DFT results

1. Ba (Im-3m): PET-OMAD-S (machine-learned potential) longitudinal speed of sound in a polycrystal 1.909 km/s, transverse speed of sound in a polycrystal 1.170 km/s, elastic Debye temperature 99.15 K [measured: longitudinal speed of sound 2080 m/s (295 K), transverse speed of sound 1160 m/s (295 K), Debye temperature 110 K (low temperature)]
2. ordered Ge0.8Sn0.1Si0.1 (Cm): PET-MAD-S 1.6 (machine-learned potential) longitudinal speed of sound in a polycrystal 4.639 km/s, transverse speed of sound in a polycrystal 2.677 km/s, elastic Debye temperature 307.9 K
3. OsRu3P8 (C2/m): DFT-PBEsol longitudinal speed of sound in a polycrystal 7.619 km/s, transverse speed of sound in a polycrystal 4.607 km/s, elastic Debye temperature 623.8 K
4. ordered YIn0.5Ga0.5AlN3 (P1): DFT-PBE longitudinal speed of sound in a polycrystal 6.688 km/s, transverse speed of sound in a polycrystal 3.422 km/s, elastic Debye temperature 475.4 K
5. cubic caesium lead fluoride: PET-MAD-S 1.6 (machine-learned potential) longitudinal speed of sound in a polycrystal 3.347 km/s, transverse speed of sound in a polycrystal 1.691 km/s, elastic Debye temperature 199.8 K
6. ordered Zn0.5Cd0.25Hg0.25S (P-42m): DFT-PBE longitudinal speed of sound in a polycrystal 4.223 km/s, transverse speed of sound in a polycrystal 2.127 km/s, elastic Debye temperature 249.3 K
7. ordered Al0.625In0.125Ga0.25P0.25As0.75 (Pm): PET-OMat-S (machine-learned potential) longitudinal speed of sound in a polycrystal 5.440 km/s, transverse speed of sound in a polycrystal 3.135 km/s, elastic Debye temperature 361.7 K
8. Al2InGa9N12 (P31m): GFN1-xTB (tight binding) longitudinal speed of sound in a polycrystal 5.531 km/s, transverse speed of sound in a polycrystal 3.064 km/s, elastic Debye temperature 430.8 K